First-principles data

cubic AlW3 (Pm-3n) by PBEsol -> density of states N(E) averaged over approximately E_F ± 0.2 eV 0.413 states/eV per atom, isotropic shear modulus μ (Hill approximation) 151.3 GPa, E_VRH 382.5 GPa, elastic stiffness constant C11 544.2 GPa, elastic stiffness constant C12 132.8 GPa, elastic stiffness constant C44 123.0 GPa
trigonal PtRu (P-3m1) by r2SCAN+rVV10 -> density of states N(E) averaged over approximately E_F ± 0.2 eV 1.229 states/eV per atom, average electron speed at the Fermi level 4.107 10⁵ m/s